Calculated properties

With PET-MAD-S 1.6 (machine-learned potential), we obtain for GaBP2 (Ima2) a formation energy of -0.3 eV per atom.
With r2SCAN+D3(BJ), we obtain for Al1 La1 Pb1 (I4<sub>1</sub>md) (remark: doubtful: it includes the strain energy of another functional's geometry) a formation energy of -0.5 eV per atom.